First-principles data

With r²SCAN+rVV10, we obtain for perovskite SrHfS3 (space group Pnma) a density of 5.23 g/cm³, an energy above competing phases of 12 meV/atom and a cohesive energy of 5.68 eV/atom.
With r²SCAN+rVV10, we obtain for monoclinic MgIn₄Al₂SiP₈ (space group P2, no. 3) a density of 3.69 g/cm³, an energy above competing phases of 25 meV/atom and a cohesive energy of 3.79 eV/atom.
With r²SCAN+rVV10, we obtain for Hg₂Ta₂O₇ pyrochlore a density of 10.19 g/cm³, an energy above competing phases of -26 meV/atom and a cohesive energy of 5.67 eV/atom.
Calculations on Ti3Bi (space group I4/mmm) with PBEsol yield a density of 8.04 g/cm³, an energy above competing phases of 79 meV/atom and a states at Fermi level of 1.29 per eV per atom.
Calculations on hexagonal Ti₃Mo₂GeC₄ (space group P6₃/mmc, no. 194) with PBEsol yield a density of 6.85 g/cm³, an energy above competing phases of 18 meV/atom and a states at Fermi level of 0.44 per eV per atom.
Calculations on La5Sn3C (space group P63/mcm) with r2SCAN yield a density of 6.41 g/cm³, an energy above competing phases of 47 meV/atom, a cohesive energy of 4.87 eV/atom and a states at Fermi level of 0.74 per eV per atom.
Calculations on Zr2Si2SbTe (space group P4mm) with r2SCAN yield a density of 6.53 g/cm³, an energy above competing phases of 47 meV/atom, a cohesive energy of 4.98 eV/atom and a states at Fermi level of 0.27 per eV per atom.
With r²SCAN+rVV10, we obtain for triclinic Zn₁₁SnTe₈Se₄ (space group P1, no. 1) a density of 5.60 g/cm³, an energy above competing phases of 60 meV/atom and a cohesive energy of 2.75 eV/atom.
Calculations on triclinic Cu₁₁O₁₂ (space group P1̄, no. 2) with r²SCAN+U+rVV10 yield a density of 6.11 g/cm³, an energy above competing phases of 50 meV/atom and a states at Fermi level of 0.10 per eV per atom.
With r²SCAN+D4, we obtain for trigonal Sb₂Te₃ (diantimony tritelluride) (space group P3̄c1, no. 165) a density of 6.03 g/cm³ and an energy above competing phases of 12 meV/atom. When Sb2Te3 (rhombohedral, R-3m) is measured, the density is 6.5 g/cm³.
With r²SCAN+U, we obtain for monoclinic LaCoO₃ (lanthanum cobaltate) (space group P2₁/m, no. 11) a density of 6.38 g/cm³ and an energy above competing phases of 43 meV/atom. In the lab, LaCoO3 (R-3c) shows a density of 7280 kg/m³ (298 K, from lattice constants).
With r2SCAN, we obtain for Hf6Pd8Al3Sn3 (space group P-4m2) a density of 10.34 g/cm³, an energy above competing phases of 35 meV/atom, a cohesive energy of 5.34 eV/atom and a states at Fermi level of 0.38 per eV per atom.
Calculations on monoclinic ScTi₄N₄ (space group C2/c, no. 15) with r2SCAN yield a density of 4.94 g/cm³, an energy above competing phases of 24 meV/atom, a cohesive energy of 6.49 eV/atom and a states at Fermi level of 0.42 per eV per atom.
With r2SCAN, we obtain for orthorhombic KMg₄P₃ (space group Cmcm, no. 63) a density of 2.11 g/cm³, an energy above competing phases of -11 meV/atom and a cohesive energy of 3.06 eV/atom.
Calculations on Mg3Co8InB8 (space group P-1) with r2SCAN yield a density of 6.06 g/cm³, an energy above competing phases of 79 meV/atom, a cohesive energy of 4.92 eV/atom and a states at Fermi level of 0.28 per eV per atom.
Calculations on rhombohedral LiBeVO₄ (space group R3, no. 146) with r2SCAN yield a density of 2.84 g/cm³, an energy above competing phases of -12 meV/atom and a cohesive energy of 5.73 eV/atom.
Calculations on hexagonal TaN (tantalum(III) nitride) (space group P6̄m2, no. 187) with r2SCAN yield a density of 14.74 g/cm³, an energy above competing phases of 28 meV/atom, a cohesive energy of 7.70 eV/atom and a states at Fermi level of 0.03 per eV per atom. When TaN (hexagonal, P-62m) is measured, the cohesive energy is 7.8 eV per atom (atomization enthalpy at 298 K, thermochemical cycle). When TaN (phase not stated) is measured, the density is 13800 kg/m³.
Calculations on trigonal NaMg₂Zr₅N₄ (space group P3̄m1, no. 164) with r2SCAN yield a density of 4.93 g/cm³, an energy above competing phases of 44 meV/atom, a cohesive energy of 5.62 eV/atom and a states at Fermi level of 0.48 per eV per atom.
With r2SCAN, we obtain for ScWC2 (space group Pnma) a density of 8.97 g/cm³, an energy above competing phases of 49 meV/atom, a cohesive energy of 7.23 eV/atom and a states at Fermi level of 0.30 per eV per atom.
With r2SCAN, we obtain for V3Re4Al (space group I4/mmm) a density of 13.86 g/cm³, an energy above competing phases of 32 meV/atom, a cohesive energy of 6.36 eV/atom and a states at Fermi level of 0.47 per eV per atom.
Calculations on orthorhombic Ba₂LuH₃O₂ (space group Cccm, no. 66) with r2SCAN yield a density of 6.04 g/cm³ and a cohesive energy of 4.52 eV/atom.
With r2SCAN, we obtain for Ta4C3 (space group Pm-3m) a density of 14.56 g/cm³, an energy above competing phases of 180 meV/atom, a cohesive energy of 8.34 eV/atom and a states at Fermi level of 0.51 per eV per atom.
With r2SCAN, we obtain for AlTaO4 (space group I41md) a density of 7.30 g/cm³, an energy above competing phases of 42 meV/atom and a cohesive energy of 6.99 eV/atom. When AlTaO4 (alumotantite, Pbcn) is measured, the density is 7.47 g/cm³.
Calculations on rhombohedral NiGaSb (space group R3̄m, no. 166) with r2SCAN yield a density of 7.75 g/cm³, an energy above competing phases of 117 meV/atom, a cohesive energy of 3.54 eV/atom and a states at Fermi level of 0.39 per eV per atom.
Calculations on orthorhombic Al₂HfO₅ (space group Cmcm, no. 63) with r2SCAN yield a density of 5.89 g/cm³, an energy above competing phases of 99 meV/atom and a cohesive energy of 6.88 eV/atom.
With r²SCAN+rVV10, we obtain for monoclinic GeSe₂ (germanium(IV) selenide) (space group P2₁/c, no. 14) a density of 4.63 g/cm³ and a cohesive energy of 3.45 eV/atom. As measured, GeSe2 (layered, α-GeS2 type, P21/c) has a density of 4.39 g/cm³. As measured, GeSe2 (phase not stated) has a cohesive energy of 3.14 eV per atom (heats of formation).
With r²SCAN+rVV10, we obtain for trigonal Bi₃Mo₄As₃Te₈ (space group P3, no. 143) a density of 7.08 g/cm³, an energy above competing phases of 144 meV/atom and a cohesive energy of 3.53 eV/atom.
Calculations on monoclinic BaPbO₂ (space group P2₁/c, no. 14) with r2SCAN yield a density of 7.04 g/cm³, an energy above competing phases of -43 meV/atom and a cohesive energy of 4.71 eV/atom.
With PBEsol, we obtain for rhombohedral YSiO (space group R3̄m, no. 166) a density of 4.40 g/cm³ and an energy above competing phases of 73 meV/atom.
With r2SCAN, we obtain for Ca3MgBi2I2 (space group Cc) a density of 4.80 g/cm³, an energy above competing phases of 67 meV/atom and a cohesive energy of 3.08 eV/atom.
With r²SCAN+rVV10, we obtain for CsKMg2F6 (space group Cmcm) a density of 3.93 g/cm³, an energy above competing phases of 32 meV/atom and a cohesive energy of 4.62 eV/atom.
With r²SCAN+rVV10, we obtain for orthorhombic Sb (elemental antimony) (space group Cmce, no. 64) (non-spin-polarized) a density of 6.34 g/cm³, a cohesive energy of 2.76 eV/atom and a states at Fermi level of 0.087 per eV per atom. As measured, Sb (R-3m) has a density of 6.6 g/cm³ (specific gravity) and a cohesive energy of 63 kcal/mol, or 2.73 eV per atom (sublimation enthalpy at 298 K).